DFT results

## Mn substituting for Cu at the Σ5 (310)[001] symmetric tilt grain boundary in θ-CuAl2, with 2.2 solute atoms per square nanometre
LDA results
remark: may include another fault beside the boundary; the solute's site lies off the boundary plane; the functionals differ on the solute's moment
m_Mn, magnetic moment of the Mn solute: 0.96 μ_B

## Mn at the Σ9 (114)[1-10] symmetric tilt grain boundary in fcc Ir, substituting for Ir, 0.8 solute atoms per nm²
PBEsol results
remark: a lower structure may exist
m_Mn, magnetic moment of the Mn solute: 3.33 μ_B